First-principles data

Q: What does r²SCAN+U give for CuRhO2 [P6_3/mmc, No. 194]?
A: The α_V/3 (r2SCAN+U, full QHA, 300 K) is 4.1 10⁻⁶/K, the fraction of the positive contribution to thermal expansion canceled by modes with negative Grüneisen parameters at 300 K (r2SCAN+U) is 6 %, the minimum directional thermal expansion coefficient at 300 K (r2SCAN+U) is 3.4 10⁻⁶/K and the r2SCAN+U maximum principal thermal expansivity at 300 K is 4.3 10⁻⁶/K.